## Mo2WGeSi5 (space group Cmmm, no. 65)
r²SCAN results
formation enthalpy: -0.34 eV/atom

## ZrZn2O4 (space group R-3, no. 148)
r²SCAN results
formation enthalpy: -2.39 eV/atom

## HfFeSr2O6 (space group C2/m, no. 12)
r2SCAN+rVV10 results
formation enthalpy: -2.98 eV/atom

## Hg2OsReHf3 (space group Cmcm, no. 63)
r²SCAN results
formation enthalpy: -0.35 eV/atom

## Pb2AuRh (space group P-3m1, no. 164)
r²SCAN results
formation enthalpy: -0.10 eV/atom

## GaSnTaO6 (space group P42nm)
r²SCAN results
formation enthalpy: -2.38 eV/atom

## cubic GeTe (space group Fm-3m)
rev-vdW-DF2 results
formation enthalpy: -0.09 eV/atom
experiment: GeTe (R3m): formation enthalpy = -32.64 kJ/mol, or -0.16912 eV/atom (298 K)

## KGeTaO5 (space group Pnna, no. 52)
r²SCAN results
formation enthalpy: -2.51 eV/atom

## InGdBr6 (space group C2, no. 5)
r2SCAN+rVV10 results
formation enthalpy: -1.53 eV/atom

## Hf3Mo2Si3 (space group P63/mcm)
r²SCAN results
formation enthalpy: -0.72 eV/atom

## PbSc3B5 (space group R-3m, no. 166)
r²SCAN results
formation enthalpy: -0.74 eV/atom

## AlCu7 (space group Fm-3m, no. 225)
r²SCAN results
formation enthalpy: -0.09 eV/atom